Ir6TiSc5 in #71 by DFT-r2SCAN => resistivity times mean free path along worst axis 37.3 ×10⁻¹⁶ Ω m²
Pd2CuZn in P4/mmm by DFT-r2SCAN => energy of formation -0.41 eV/atom